First-principles data

compound; system; method; remark; Franck–Condon shift d_FC in charge state +1, from the geometry of charge state 0 [eV]; electron–phonon coupling strength (Huang–Rhys factor) in charge state +1, from the geometry of charge state 0; effective vibrational quantum ħΩ at charge +1 along the generalized coordinate Q between charge states +1 and 0 [meV]; Franck–Condon shift d_FC in charge state 0, from the geometry of charge state +1 [eV]; electron–phonon coupling strength (Huang–Rhys factor) in charge state 0, from the geometry of charge state +1; effective vibrational quantum ħΩ at charge 0 along the generalized coordinate Q between charge states +1 and 0 [meV]
m-hafnium oxide; oxygen vacancy, on the O site with 3 Hf neighbours at a mean 2.08 Å, net spin 1 μB at charge +1 and 0 μB at charge 0, in a metastable form at charge 0; HISS; such values missed their lab check; 1.14; 37; 25; 1.07; 36; 24